When Al diffusion along the coincidence interface of Cu(111) with N-terminated WC-type TaN(0001) (matched at 4:3 surface cells, rotated by 30°, TaN strained by -0.6% and -0.6%) is calculated with RPBE (remark: the same calculation in r2SCAN missed its lab check; an idealized interface), the energy of the substitutional Al above the most stable state of Al there is 0.00 eV and the energy of the pair of substitutional Al and a vacancy on Cu sites above the most stable state of Al there is 0.07 eV. We ran r2SCAN on aluminum diffusion along the Σ5 (310)[001] symmetric tilt grain boundary in fcc copper (remark: this method missed its lab check) and found that its energy of the substitutional Al above the most stable state of Al there is 0.00 eV, its energy of the pair of substitutional Al and a vacancy on Cu sites above the most stable state of Al there is 0.69 eV and its energy of the Al interstitial or interstitialcy above the most stable state of Al there is 0.33 eV. We ran RPBE on Al diffusion along the coincidence interface of Cu(111) with C-terminated 3C-SiC(-1-1-1) (13:9 supercell match, relative rotation 13.9°, with the strain (-1.4% and -1.4%) applied to SiC) (remark: the same calculation in r2SCAN missed its lab check; an idealized interface) and found that its energy of the substitutional Al above the most stable state of Al there is 0.00 eV and its energy of the pair of substitutional Al and a vacancy on Cu sites above the most stable state of Al there is 0.30 eV.